ZnInGaO4 in R3m, Ca on Ga's site, ordered model, charge -1 / HSE06 (partly with r2SCAN force constants) + T-matrix (remark: not checked against measurements; the defect's scattering is probably a little low; a weak resonance can come from the cell's size; the real, disordered material conducts heat much less well) / phonon frequency at the scattering resonance: 2.5 THz
zinc-blende BP in F-43m, Cu at an interstitial site, charge +1 / HSE06 (partly with r2SCAN force constants) + T-matrix (remark: not checked against measurements) / phonon frequency at the scattering resonance: 4.0 THz